Ba₂CoPO₆ [#225] | PBEsol+DMFT | largest lasting moment of a d shell in the paramagnet 3.785 μB | largest instantaneous moment of a d shell 3.810 μB
WFe₂Ni [#123], +1.6% (001) biaxial strain | PBEsol+DMFT | largest lasting moment of a d shell in the paramagnet 0.500 μB | largest instantaneous moment of a d shell 1.826 μB | mass enhancement of the quasiparticles 1.657
RhFe7 [Fm-3m], on the lattice of RhNi7 | PBEsol+DMFT | largest lasting moment of a d shell in the paramagnet 1.124 μB | largest instantaneous moment of a d shell 2.140 μB | mass enhancement of the quasiparticles 2.484
IrNi₅ [#189], under biaxial strain of +1.5% in the (0001) plane, other dimensions fixed | PBEsol+DMFT | largest lasting moment of a d shell in the paramagnet 0.305 μB | largest instantaneous moment of a d shell 1.064 μB | mass enhancement of the quasiparticles 1.807